{"formula": "KRbLaYTe2S2", "sg": "P2/m", "xc": "r2SCAN meta-GGA", "calculated electronic band gap [eV]": 2.10}
{"formula": "Cu3As", "sg": "Pm-3m", "xc": "DFT-LDA", "calculated electronic band gap [eV]": 0.75}
{"formula": "Ga4AlN4Sb", "sg": "R3m", "xc": "BLYP", "calculated electronic band gap [eV]": 0.00}
{"formula": "TaW4", "sg": "R-3m", "xc": "HSE06 hybrid DFT", "volume [Å³/atom]": 16.2}
{"formula": "Y4Hg3Zn", "sg": "P4/mmm", "case": "at 8 GPa", "xc": "r2SCAN+SOC", "volume [Å³/atom]": 22.4}
{"formula": "MgYAlGe2", "sg": "P3m1", "xc": "DFT (PBEsol)", "volume [Å³/atom]": 21.3}
{"formula": "PF3", "sg": "Ama2", "case": "at 1 GPa", "xc": "SCAN+rVV10", "remark": "doubtful: the pseudopotential, basis or grid may have caused an error", "volume [Å³/atom]": 14.6}
{"formula": "Pb3SnS4", "sg": "C2/m", "xc": "HISS", "calculated smallest direct gap [eV]": 0.631}
{"formula": "Zr4AsN2S", "sg": "P-6m2", "xc": "r2SCAN meta-GGA", "basal-plane resistivity due to electron-phonon scattering at 300 K [μΩ-cm]": 32.05, "300 K lattice-scattering resistivity along c [μΩ-cm]": 64.40, "λe-ph": 0.736, "average distance an electron travels between collisions at 300 K [nm]": 4.374}
{"formula": "Mg3HgS2SeTe", "sg": "Cm", "xc": "r2SCAN meta-GGA", "volume [Å³/atom]": 26.9}
{"formula": "Ti4Cr", "sg": "I4/m", "case": "+3% (001) biaxial strain", "xc": "OFR2", "volume [Å³/atom]": 16.3}
{"formula": "SrPtZn2Si", "sg": "I4mm", "xc": "r2SCAN+rVV10", "DOS within ~0.2 eV of EF [states/eV per atom]": 0.314}
{"formula": "CoPdCu2N", "sg": "P4/mmm", "case": "-4.5% (001) biaxial strain, out-of-plane dimension fixed", "xc": "r2SCAN meta-GGA", "calculated electronic band gap [eV]": 0.00}
{"formula": "Cd3Zn2Te5", "sg": "R3m", "case": "[11-20] axis strained uniaxially by +3%", "xc": "r2SCAN meta-GGA", "remark": "without LO-TO splitting", "highest optical phonon frequency at Γ [cm-1]": 184}
{"formula": "SrHg2Si2", "sg": "I4/mmm", "xc": "PET-OMAD-S (machine-learned potential)", "volume [Å³/atom]": 22.5}
{"formula": "Cs2Ba2AsSb", "sg": "P4mm", "case": "at 2 GPa", "xc": "HSE12", "calculated electronic band gap [eV]": 1.96}